{"compound": "K2VFCl4", "space_group": "P4/mmm", "system": "neutral vanadium vacancy (Vac_V), supercell of 32 atoms", "method": "r2SCAN meta-GGA", "total magnetic moment per cell [μ_B]": 3.035, "largest on-site spin moment [μ_B]": 0.926}
{"compound": "Ga3Al3P4As2", "space_group": "P-4m2", "system": "Hg on the Ga site (Hg_Ga) (next to 4 As), 1 in every 12 substituted", "method": "BEEF-vdW", "remark": "doubtful: it includes the strain energy of another functional's geometry", "substitutional energy [eV]": 2.00}
{"compound": "Ga2SiS", "space_group": "I-42d", "method": "HISS", "calculated minimum vertical band gap [eV]": 2.586}
{"compound": "Zn2GeO4", "space_group": "R-3", "system": "Bi substituting for Ge, 1 in 6", "method": "HSE06 hybrid DFT", "remark": "doubtful: it includes the strain energy of another functional's geometry", "substitutional energy [eV]": 4.33}
{"compound": "Ti5Zn4Al", "space_group": "P4/mmm", "system": "(1 1 0) facet, 7.9 Å thick film", "method": "HSE06 hybrid DFT", "work function [eV]": 3.76}
{"compound": "Pd5BiAs", "space_group": "P4/mmm", "system": "neutral As-on-Bi antisite (As_Bi), 28-atom supercell, elemental reference states", "method": "r2SCAN+SOC", "energy of formation [eV]": 0.13}
{"compound": "CaMn4Al8", "space_group": "I4/mmm", "method": "DFT-LDA", "remark": "not the ground state; doubtful", "density of electronic states g(E) within roughly 0.4 eV on either side of the Fermi level [states/eV per atom]": 0.756}
{"compound": "CaLa2YIn8", "space_group": "R3m", "method": "GGA-PBEsol", "density of electronic states g(E) within roughly 0.4 eV on either side of the Fermi level [states/eV per atom]": 0.603, "energy of mixing ΔE_mix (reference states: CaY3In8 and CaLa3In8, both in space group R3m) [meV atom⁻¹]": 7.501}
{"compound": "ScNbCo4", "space_group": "F-43m", "system": "neutral O interstitial, 24-atom cell", "method": "SG4", "density of electronic states g(E) within roughly 0.4 eV on either side of the Fermi level [states/eV per atom]": 1.234}
{"compound": "Ba5Ca", "space_group": "P4/mmm", "system": "(1 1 0) facet, 10.3 Å thick film", "method": "HSE06 hybrid DFT", "remark": "doubtful: it includes the strain energy of another functional's geometry", "surface energy [J/m^2]": 0.33}
{"compound": "MgAg2SiSSe3", "space_group": "Cm", "system": "Cl on the Se site (Cl_Se) (site 1 of 2), 1 in every 12 substituted", "method": "r2SCAN+D3(BJ)-ATM", "remark": "doubtful: it includes the strain energy of another functional's geometry", "substitutional energy [eV]": 0.24}
{"compound": "WTiSi2", "space_group": "Pmn21", "system": "(1 0 0) facet, 6.0 Å thick film", "method": "r2SCAN meta-GGA", "avg. NN distance r_NN [angstrom]": 2.448, "slab thickness between the outermost nuclei [angstrom]": 4.204, "shortest interatomic distance d_min [angstrom]": 2.412}
{"compound": "Ti2IrCo", "space_group": "R-3m", "system": "Pt on the Co site (Pt_Co), 1 in every 8 substituted", "method": "GGA-PBEsol", "density of electronic states g(E) within roughly 0.4 eV on either side of the Fermi level [states/eV per atom]": 0.912, "spin polarization near the Fermi level [%]": -1.09, "total magnetic moment per cell [μ_B]": 0.921, "largest on-site spin moment [μ_B]": 1.238}
{"compound": "Ga5Al3Sb8", "space_group": "Cmm2", "system": "Se substituting for Sb (next to 3 Al and 1 Ga), 1 in 16", "method": "r2SCAN meta-GGA", "calculated largest spacing between adjacent energy levels near the Fermi level [eV]": 0.534, "calculated energy gap between occupied and unoccupied states [eV]": 0.000}
{"compound": "ordered In0.6Al0.4As0.2Sb0.8", "space_group": "C2", "method": "r2SCAN meta-GGA", "CBM effective mass [m0]": 0.05}
{"compound": "Y6MoO12", "space_group": "R-3", "system": "S on the O site (S_O) (next to 4 Y), 1 in every 36 substituted", "method": "r2SCAN meta-GGA", "unit-cell parameter a [angstrom]": 9.820, "c-axis lattice parameter [angstrom]": 9.347, "mean dopant–neighbour distance over the 4 closest atoms [angstrom]": 2.558, "relative variation of the volume per atom [%]": 2.082}
{"compound": "ordered Ba0.25Ca0.75MgPH", "space_group": "I4mm", "method": "AM05", "hole effective mass (harmonic mean over directions) [m0]": 1.034}
{"compound": "Nb6MoRu", "space_group": "I4/mmm", "method": "vdW-DF3-opt1", "calculated energy gap [eV]": 0.00}
{"compound": "V2Se3", "space_group": "C2/m", "system": "2D sheet, number of layers: 2", "method": "r2SCAN+D3(BJ)", "remark": "doubtful: the smearing may have much effect on the result", "work function [eV]": 5.11}
{"compound": "Au13Ag3", "space_group": "Amm2", "system": "neutral Ag vacancy (V_Ag) (next to 2 Ag and 10 Au), 32-atom host supercell, Au-rich regime", "method": "GGA-PBEsol", "energy of formation [eV]": 0.63}
{"compound": "La2GeS5", "space_group": "Pbam", "method": "GGA-PBEsol", "Hill shear modulus [GPa]": 38.57, "isotropic Young's modulus in the Voigt–Reuss–Hill (VRH) scheme [GPa]": 100.4, "Poisson's ratio (Voigt–Reuss–Hill average)": 0.302, "polycrystalline P-wave velocity [km s⁻¹]": 5.169, "transverse elastic wave velocity in the polycrystal [km s⁻¹]": 2.755, "θ_D from the mean sound velocity [K]": 332.9}
{"compound": "CoNi4", "space_group": "I4/m", "method": "MEAM (force field)", "V/N [Å³ per atom]": 11.0}
{"compound": "SrLa4", "space_group": "I4/mmm", "method": "r2SCAN+D3(BJ)+SOC", "calculated energy gap [eV]": 0.00}
{"compound": "WPt6In", "space_group": "P4/mmm", "system": "neutral Pt-on-W antisite (Pt_W), 32-atom supercell, elemental reference states", "method": "HSE06 hybrid DFT", "remark": "doubtful: it includes the strain energy of another functional's geometry", "energy of formation [eV]": -0.06}